Simulation summary

[GGA-PBE] La₄AlFe₃O₁₂ (lanthanum aluminum iron oxide) (Im-3m, cubic): magnetic moment per atom = 0.5 μB per atom
[GGA-PBEsol] full-Heusler Co₂MnGa(110) surface, film thickness 4.0 Å (remark: doubtful): magnetic moment per atom = 1.5 μB per atom
[GGA-PBEsol] MnP (Pnma), (100) surface, 5.1 Å film: magnetic moment per atom = 1.1 μB per atom
[GGA-PBEsol] C14 Be₂Fe(10-10) surface (P6₃/mmc, hexagonal), film thickness 7.2 Å: magnetic moment per atom = 0.7 μB per atom